Calculated properties

1. wurtzite-phase AlN (0001) layer between two grounded Ru (0001) contacts, 8 cation planes thick, hcp Ru strained to fit the film, abrupt single-domain model, with 2/3 N added for each outermost cation at its top interface, polarized toward the top interface, planes counted from the interface that the polarization points away from: r2SCAN+rVV10 (remark: not checked against measurements) average atoms-in-molecules (AIM) charge per cation in cation layer 1 2.39 e, average atoms-in-molecules (AIM) charge per cation in cation layer 2 2.40 e, average atoms-in-molecules (AIM) charge per cation in cation layer 3 2.40 e, average atoms-in-molecules (AIM) charge per cation in cation layer 4 2.40 e, average atoms-in-molecules (AIM) charge per cation in cation layer 5 2.40 e, average atoms-in-molecules (AIM) charge per cation in cation layer 6 2.40 e
2. shorted FeCAP made of (001)-oriented Pca21 Hf0.5Zr0.5O2 and (111)-oriented, titanium-terminated TiN electrodes, 8 cation planes thick, ordered alloy, rock-salt TiN strained to fit the film, abrupt single-domain model, polarization counted from cubic fluorite, polarized from bottom to top, with one O moved from the film's outermost layer into the electrode at the top interface, one per 79 Å², neutral cell, planes counted from the interface that the polarization points away from: r2SCAN+rVV10 (remark: not checked against measurements; an electrode reconstructed; the defect may be spread over several sites; the film became distorted at an interface) average atoms-in-molecules (AIM) charge per cation in cation layer 1 2.20 e, average atoms-in-molecules (AIM) charge per cation in cation layer 2 2.67 e, average atoms-in-molecules (AIM) charge per cation in cation layer 3 2.67 e, average atoms-in-molecules (AIM) charge per cation in cation layer 4 2.67 e, average atoms-in-molecules (AIM) charge per cation in cation layer 5 2.67 e, average atoms-in-molecules (AIM) charge per cation in cation layer 6 2.64 e